ordered Sr0.5Ca0.5SbO2Cl in Amm2, #38 by r2SCAN → lowest optical phonon at the zone centre (negative if imaginary) 93.30 cm⁻¹
ordered Mg0.5Cd0.5GeAs2 in I-4, #82, -1% uniaxial strain parallel to [100] by PBE0 → lowest optical phonon at the zone centre (negative if imaginary) 60.17 cm⁻¹